- m-HfO2, Br at the O position (BrO), charge 0, spin 1/2, on the O site with 3 Hf at a mean 2.08 Å, about C1 symmetry, nucleus: O with 4 Hf at 2.12 to 2.21 Å, 2.12 Å from the atom with the most spin: DD-PBE0 on HSE06 geometries Fermi contact hyperfine coupling a_iso of ¹⁷O 0.14 MHz, axial component of the ¹⁷O hyperfine tensor, (A∥ − A_iso)/2 -3.02 MHz, ¹⁷O quadrupolar coupling constant CQ -1.06 MHz, net unpaired spin inside the atomic Voronoi polyhedron 0.042 electrons